formula & symmetry & system & method & remark & energy of formation [eV/atom] \\
\hline
orthorhombic TiPdSi2 (titanium palladium silicide) & Pmn21 & - & PBEsol & - & -0.61 \\
monoclinic ThTe2I2 & C2/m & sheet, number of layers: 1 & r2SCAN+D3(BJ) & - & -1.25 \\
orthorhombic HfTi2N3 (hafnium titanium nitride) & Immm & - & PET-OMAD-S (machine-learned potential) & - & -1.94 \\
rhombohedral Al2NP & R3m & - & rSCAN & doubtful: it includes the strain energy of another functional's geometry & -0.85 \\
As3SbSe3Te3 & - & sheet & PBEsol & - & -0.04 \\
Hf2Sn2TeS3Se4 & - & sheet & PBE & - & -0.80 \\
orthorhombic TiGeO4 & Cmmm & - & SevenNet-l3i5 (machine-learned potential) & - & -2.32 \\
tetragonal Y2Sc3N5 (yttrium scandium nitride) & I4/mmm & - & r²SCAN & doubtful: it includes the strain energy of another functional's geometry & -2.07 \\